We ran r2SCAN meta-GGA on nickel(III) fluoride (NiF₃) [P312] and found that its E_form is -1.89 eV per atom.
We ran r2SCAN+rVV10 on SnI3 [R3] and found that its E_form is -0.41 eV per atom.
We ran DFT (PBE) on MgWPt₈ [P4/m] and found that its E_form is -0.30 eV per atom.
When CdSbO2Cl [P21/c] is calculated with r2SCAN meta-GGA, the E_form is -1.39 eV per atom.
We ran r2SCAN meta-GGA on Ba2AuO3Br [Cmcm] and found that its E_form is -1.94 eV per atom.
When CaMg₅N₄ [P3̄m1] is calculated with r2SCAN meta-GGA, the E_form is -0.88 eV per atom.
When TlBiOF₂ [P4/nmm] is calculated with r2SCAN meta-GGA, the E_form is -1.91 eV per atom.
When Pd₂ZnAs [Cmcm] is calculated with r2SCAN meta-GGA, the E_form is -0.38 eV per atom.
We ran DFT (PBE) on Li₂Mg [P6/mmm] and found that its E_form is -0.04 eV per atom.
When LiZr2N3 [R3m] is calculated with r2SCAN meta-GGA, the E_form is -1.65 eV per atom.
We ran DFT (PBE) on NaNiMn2O6 [Cm] and found that its E_form is -1.46 eV per atom.
We ran r2SCAN+rVV10 on ThC₈ [Pmmm] and found that its E_form is 0.03 eV per atom.
We ran r2SCAN+rVV10 on CsRuBr6 [R-3m] and found that its E_form is -0.73 eV per atom.
We ran r2SCAN+rVV10 on Rb2PtTe [Cmcm] and found that its E_form is -0.72 eV per atom.
When NaB5C [P4mm] is calculated with DFT (PBE), the E_form is -0.14 eV per atom.
When Mn₂CrO₆ [P4₂/mnm] is calculated with DFT (PBE), the E_form is -1.74 eV per atom.